| formula | symmetry | case | theory | density of states within about 0.4 eV of the Fermi level [states/eV per atom] | spin polarisation near the Fermi level [%] | net spin moment of the cell [μB] | largest spin moment on one atom [μB] |
|---|---|---|---|---|---|---|---|
| Mn$_4$Sb$_3$Sn | P-6m2, No. 187 | Pb$_{Sn}$ defect, 1 of 4 replaced | GGA-PBEsol | 0.769 | -29.50 | 45.17 | 2.959 |